DFT results

Task: estimate the PBEsol result for Te_{Sb} (site 3 of 4) in Ga2AsSb (No. 1) (on 1 of 8 sublattice sites).
Answer: computed gap between the highest occupied and lowest unoccupied levels 0.000 eV

Q: What does r2SCAN give for Ga3AuBa2Ge4 (No. 115)?
A: The electronic density of states near the Fermi level (within about 0.4 eV) is 0.310 states/eV per atom.

Q: What does HSE06 give for Fe substituting for In in In2BP3 (I-4m2) (1 in 10)?
A: The computed largest eigenvalue gap in the neighborhood of the Fermi level is 0.584 eV, the computed gap between the highest occupied and lowest unoccupied levels is 0.584 eV and the maximum spin magnetic moment on a single atom is 1.860 μ_B.

Q: What does vdW-DF-cx give for S_{Hg}⁰ in HgCd2S3 (No. 186) (vs. pure elements, 36 atoms/cell) (remark: doubtful: it includes the strain energy of another functional's geometry)?
A: The formation energy is 2.02 eV.